Calculations on In2SnO5 in Cmcm (calculated at 600 K) with r²SCAN yield a single-grain lattice thermal conductivity κ_l (a axis, 100 nm grain) of 3.1 W/mK, a lattice thermal conductivity along the b axis within a single 100 nm grain of 2.4 W/mK and a phonon thermal conductivity in the c direction inside one 100 nm grain of 3.9 W/mK.